First-principles data

A neutral Cu vacancy in La2AgCuSb4 (P-4m2) (32-atom cell, from the pure elements) was studied in SevenNet-0 (machine-learned potential), where its formation enthalpy equals 0.34 eV.

A sheet of H2CoO2 (P-3m1) (3 layers) was studied in r2SCAN+rVV10, where its workfunction equals 1.87 eV.

the (1 1 0) tetragonal silver indium sulfide surface (8.2 Å thick film) was studied in revTPSS, where its ionization energy equals 5.82 eV.

Within DFT (PBEsol), a (001) film of ZnPt (thickness ≈ 7 Å, Al substituted for the outermost Pt) is found to have an average nearest-neighbor distance of 2.463 Å, an out-of-plane distance between the outermost atoms of 5.500 Å and a substituent–host nearest-neighbor distance in the film of 2.391 Å.